{"compound": "lead diselenide", "space_group": "I4/mcm", "method": "r²SCAN+rVV10", "net spin moment [μB/atom]": 0.00}
{"compound": "Zr2Pd3Cd(103) slab", "space_group": "P4/mmm", "method": "r2SCAN meta-GGA", "surface formation energy [J/m2]": 1.36}
{"compound": "MgFe(CO3)2", "space_group": "R-3", "method": "r²SCAN+U", "bulk modulus K [GPa]": 121}
{"compound": "CdAlAsSe", "space_group": "Pmm2", "method": "r²SCAN+rVV10", "bulk modulus K [GPa]": 63}